Calculated properties

When Y8Zn2Ga (space group C2/m) is calculated with r²SCAN, the mean Bader charge (Y) is 1.00 e, the mean Bader charge (Zn) is -2.57 e and the mean Bader charge (Ga) is -2.84 e.
We ran HSE on C$_{16}$H$_{12}$CdCl$_{2}$N$_{4}$O$_{2}$ (space group C2/c) and found that its calculated band gap is 4.06 eV.